Rh2Si (#62), (111) surface, outer planes as cut: Rh/Si/Si/Rh at depths of 0.0/0.1/0.3/0.9 Å, axes: 5.5 × 3.9 × 7.4 Å | r2SCAN+rVV10//rev-vdW-DF2 (remark: not checked against measurements) | workfunction 4.98 eV
amorphous indium gallium zinc oxide with an atomic ratio of In:Ga:Zn = 1:1:4, O atom (neighbours Ga at 1.86 Å (which has 4 O), Ga at 1.91 Å (4 O), Zn at 2.06 Å (4 O)), defect-free, melt-quenched sample 3, broadened by 1 eV, energy scale aligned to the experimental peak of ZnO | r2SCAN with a full core hole (remark: such values missed their lab check; a learned potential made the glass) | O K-edge absorption onset at a cross section of 0.25 Mb 532.76 eV | O K-edge XAS centroid (528–548 eV) 538.27 eV | location of the 1st of 2 maxima in the O K-edge absorption cross-section 534.7 eV | energy of the 2nd of 2 peaks in the O K-edge XANES 537.4 eV